When ordered In₀.₅Ga₀.₅O (R32) is calculated with r2SCAN, the volume is 14.8 Å³/atom.
When Ag₂AlTe₄Tl (I4̄) is calculated with r2SCAN+rVV10, the volume is 32.4 Å³/atom.